DFT results

* PtV$_2$Ge$_4$ (R$\bar{3}$m), in the PtNi$_2$Ge$_4$ lattice: PBEsol net magnetic moment 0.50 μB per atom
* TiZrCN (P4/mmm): PET-OMAD-S (machine-learned potential) bulk modulus 234 GPa